First-principles data

[r²SCAN] Li₄Pt₅O₁₂ (C2/c, #15): Bader charge on O = -0.96 e
[GGA-PBEsol] LiHgMoO₄ (P-1, #2): Bader charge on O = -1.03 e
[r²SCAN] LiCuMoO₄ (I-4, #82): Bader charge on O = -1.10 e
[r²SCAN] Li8Tc6O25 (P1): Bader charge on O = -0.92 e
[r²SCAN] Li₂Pd₃O₇ (C2/m, #12): Bader charge on O = -0.89 e
[r²SCAN] spinel-type lithium molybdate: Bader charge on O = -1.13 e
[r²SCAN] Li4Pt3O8 (R-3m): Bader charge on O = -1.04 e
[r²SCAN] Li₇MoTc₅O₂₄ (Pmn2₁, #31): Bader charge on O = -0.93 e